Calculated properties

According to DFT-r2SCAN, Sn5Sr3 (space group Cmcm) has an elastic stiffness C44 of 16.1 GPa, an elastic stiffness C55 of 19.7 GPa and an elastic stiffness C66 of 21.2 GPa. At the r²SCAN+rVV10 level, PSe2Ti2 (space group R-3m) shows an elastic stiffness C11 of 165 GPa, an elastic stiffness C12 of 40.4 GPa, an elastic stiffness C13 of 19.7 GPa, an elastic stiffness C33 of 58.8 GPa, an elastic stiffness C44 of 18.0 GPa and an elastic stiffness C14 of -6.2 GPa. According to r²SCAN+rVV10, AsBaSe2 (space group C2) has an elastic stiffness C46 of 0.6 GPa. At the DFT-r2SCAN level, As5La (space group P2_1/m) shows an elastic stiffness C44 of 19.3 GPa, an elastic stiffness C55 of 28.1 GPa, an elastic stiffness C66 of 29.4 GPa, an elastic stiffness C15 of -11.3 GPa, an elastic stiffness C25 of -1.1 GPa and an elastic stiffness C35 of -18.2 GPa.